{"compound": "beta-silicon nitride", "system": "Ge on the N site, charge -2, spin 1/2, on the N site with 3 Si at a mean 1.74 Å, about Cs symmetry, nucleus: Si with 3 N at 1.77 to 1.83 Å and 1 Ge at 2.19 Å, with the most spin", "method": "r²SCAN on HSE06 geometries", "remark": "this charge is never the stable one; the isotropic part lacks core polarization", "²⁹Si isotropic hf coupling (Axx + Ayy + Azz)/3 [MHz]": -360, "A_dip(²⁹Si) (A∥ = A_iso + 2A_dip) [MHz]": -28.9}